Simulation summary

When a (10-10) slab of intermetallic NiAuSn₆ [R-3, #148] (9.2 Å film) is calculated with DFT (r2SCAN), the surface formation energy is 0.5 J/m².
We ran DFT (PBEsol) on a V_Al⁰ center in AlGa₂PSb₂ [I-4m2, #119] (30-atom cell, from the pure elements) and found that its E_form is 1.8 eV.
When a (110) slab of intermetallic Sc₅Ir₄In [P4/mmm, #123] (8.8 Å film) is calculated with PET-OMat-S (machine-learned potential), the surface formation energy is 1.5 J/m².
When a sheet of O₅SeU [P2₁/m, #11] (1 layer) is calculated with r²SCAN+D3(BJ) (remark: doubtful), the electron effective mass is 7.37 m0.
We ran DFT (LDA) on a sheet of aluminum telluride Al₂Te₅ [C2/m, #12] (3 layers) and found that its valence band maximum below the vacuum level is 5.0 eV.
We ran EAM (force field) on CoNi4 [I4/m] and found that its elastic modulus C44 is 119.9 GPa, its isotropic Poisson ratio (VRH) is 0.304, its longitudinal sound velocity vl (polycrystalline) is 5.675 km s⁻¹, its transverse elastic wave velocity in the polycrystal is 3.009 km s⁻¹ and its Debye temperature from elastic wave velocities is 450.9 K.
When a (001) slab of nickel zinc arsenide NiZnAs [P4/nmm, #129] (22.1 Å film) is calculated with hybrid DFT (HSE06), the vacuum work function is 4.5 eV.
When Zn substituting for Ga (site 6 of 7) in Ga7P6As [R3m] (1 in 21) is calculated with DFT (r2SCAN), the unit cell dimension a is 3.874 angstrom, the cell parameter along the c axis is 66.41 angstrom, the average of the 4 shortest interatomic distances from the doping site is 2.372 angstrom and the per-atom volume change ΔV/V0 is -0.192 %.
We ran SOGGA on a V_Pt⁰ center (next to 2 Hf, 8 Pt and 2 Sc) in intermetallic ScHfPt₆ [P4/mmm, #123] (32-atom cell, from the pure elements) (remark: doubtful: it includes the strain energy of another functional's geometry) and found that its E_form is 2.7 eV.
We ran r²SCAN+rVV10 on a Fe_W center in alpha-tungsten trioxide [P4/ncc, #130] (1 in 8) (remark: doubtful: the cell isn't fully relaxed) and found that its energy of substitution is 7.7 eV.
We ran DFT (r2SCAN) on AsCrMoP₃ [Cm, #8] and found that its average volume per atom is 14 Å³ per atom.
We ran DFT (PBEsol) on the (110) surface of Ca4Mg [P-421c] (14.9 Å film) and found that its vacuum work function is 2.9 eV.
When a neutral Cd vacancy in PdCd [P4/mmm] (32-atom cell, Pd-rich) is calculated with DFT (r2SCAN), the E_form is 0.9 eV.
When a neutral H vacancy (site 1 of 2) in hilgardite-1A (Ca2H2B5O10Cl) [P1] (40-atom cell) is calculated with PBEsol+SOC, the total spin magnetic moment of the cell is 1 Bohr magnetons, the highest spin magnetic moment among all atomic sites is 0.454 Bohr magnetons and the maximum on-site orbital magnetic moment (absolute value) is 0.010 Bohr magnetons.
When a (100) slab of intermetallic Zr₂Ni₂Sn [P4₂/mnm, #136] (3.5 Å film) is calculated with DFT (r2SCAN), the average DOS within approximately ±0.2 eV of the Fermi level is 1.113 states/eV per atom.
When a Mg_Ni center in calcium nickel nitride (CaNiN) [P4₂/mmc, #131] (1 in 8) is calculated with hybrid DFT (HSE06), the average DOS within approximately ±0.4 eV of the Fermi level is 0.107 states/eV per atom, the spin polarisation in the vicinity of the Fermi level is -90.28 % and the highest spin magnetic moment among all atomic sites is 1.001 Bohr magnetons.